Calculated properties

Formula; Symmetry; Case; Functional; Result
AlCl3; C2/m, no. 12; +1.5% biaxial strain in (001), no Poisson relaxation; MACE-MPA-0+D3(BJ) (machine-learned potential); "E(ε) − E(0) 3.037 meV atom⁻¹; average in-plane stress (σ_xx + σ_yy)/2 (tensile > 0) 1.387 GPa"
4H-SiC; P6_3mc, no. 186; biaxial ε_∥ = -0.5%, (10-10) plane; PBE+D3(BJ); "E(ε) − E(0) 0.880 meV atom⁻¹; average in-plane stress (σ_xx + σ_yy)/2 (tensile > 0) -2.730 GPa"
YScInN3; P3m1, no. 156; +4.5% [11-20]/[1-100] shear strain; PET-OMat-S (machine-learned potential); "E(ε) − E(0) 8.983 meV atom⁻¹; shear stress τ 4.876 GPa"
rutile SnO2; P4_2/mnm, no. 136; biaxial ε_∥ = +2%, (110) plane; PBEsol; "E(ε) − E(0) 14.26 meV atom⁻¹; average in-plane stress (σ_xx + σ_yy)/2 (tensile > 0) 9.290 GPa"
Sr2MgWO6; I4/m, no. 87; biaxial ε_∥ = -3%, (001) plane; PBE; "E(ε) − E(0) 17.51 meV atom⁻¹; average in-plane stress (σ_xx + σ_yy)/2 (tensile > 0) -7.386 GPa"
3R-MoS2; R3m; -0.75% biaxial strain in the (0001) plane; PBE+D3(BJ); "E(ε) − E(0) 1.903 meV atom⁻¹; average in-plane stress (σ_xx + σ_yy)/2 (tensile > 0) -2.178 GPa"
Sr2TiTaO6; P4/mmm, no. 123; biaxial ε_∥ = +1.5%, (001) plane; PET-MAD-S 1.6 (machine-learned potential); "E(ε) − E(0) 6.882 meV atom⁻¹; average in-plane stress (σ_xx + σ_yy)/2 (tensile > 0) 5.671 GPa"
Pb3SnS2Se2; Pmmm, no. 47; -2% axial strain in the [100] direction; revPBE; "E(ε) − E(0) 2.105 meV atom⁻¹; stress along the uniaxial loading direction (positive for tension) -1.158 GPa"
TiGeSi2O8; Immm, no. 71; biaxial ε_∥ = -1%, (100) plane; MACE-MPA-0 (machine-learned potential); "E(ε) − E(0) 2.478 meV atom⁻¹; average in-plane stress (σ_xx + σ_yy)/2 (tensile > 0) -4.452 GPa"
ordered Cd0.5Hg0.5Se0.25S0.25Te0.5; Pmm2, no. 25; biaxial ε_∥ = -2.25%, (010) plane; PET-MAD-S 1.6 (machine-learned potential); "E(ε) − E(0) 7.082 meV atom⁻¹; average in-plane stress (σ_xx + σ_yy)/2 (tensile > 0) -1.581 GPa"
TlSe-type TlInTe2; I4/mcm, no. 140; biaxial ε_∥ = +2%, (110) plane; CHGNet 0.3.0 (machine-learned potential); "E(ε) − E(0) 1.017 meV atom⁻¹; average in-plane stress (σ_xx + σ_yy)/2 (tensile > 0) 0.238 GPa"
Mg2ScGa3O8; Cm, no. 8; biaxial ε_∥ = +0.75%, (001) plane; PBE; "E(ε) − E(0) 0.736 meV atom⁻¹; average in-plane stress (σ_xx + σ_yy)/2 (tensile > 0) 1.491 GPa"